We ran r²SCAN on AgAu5Si [P4/mmm] and found that its shear modulus is 27 GPa and its Young's modulus E is 76 GPa.

When CaPt₄Ga₂ [P4₂/mnm] is calculated with GGA-PBEsol, the B0 is 167 GPa.

We ran r²SCAN on ordered ZnSn₀.₅Ge₀.₅P₂ [I4̄] and found that its B0 is 79 GPa.

When GaZr₃N₄ [Pm3̄m] is calculated with r2SCAN+rVV10, the formation enthalpy is -1.47 eV atom⁻¹.

We ran r²SCAN on CaBe2Ge2-type SrPd₂Sb₂ and found that its calculated band gap Eg is 0.00 eV. As measured, it has a band gap of 0 eV (CaBe2Ge2 type, a metal, no gap).

When CrTiTe4 [C2/m] is calculated with r2SCAN+rVV10 (remark: the magnetic order is undecided), the max. atomic moment is 2.96 Bohr magnetons, the magnetic polarization J is 0.19 T, the magnitude of the spin polarisation P at the Fermi energy is 34 % and the E(lowest non-FM order) − E(FM) is 2 meV per magnetic atom.

When the (001) surface of Cd3ZnSe4 [I-42m] is calculated with r2SCAN+rVV10, the γ_surf is 0.62 J/m².

We ran r²SCAN on W24Mo7Si [Fm-3m] and found that its shear modulus is 148 GPa and its Young's modulus E is 382 GPa.

We ran derived from HSE06, and from the study of doping limits (r2SCAN, against HSE06's band edges) on Ag₂MgGeTe₄ [I4̄] and found that its energy difference between the n-type and p-type doping limits is 0.50 eV.

When the (411) surface of Ca3Pd4As4 [Immm] is calculated with r²SCAN, the E_vac − EF is 3.76 eV.

When a Ba₂MnTe₃(111) slab [Pnma] is calculated with r²SCAN, the γ_surf is 0.45 J/m².

We ran r²SCAN on CuAu₄ [R3̄m] and found that its magnetization M is 0.00 μB per atom.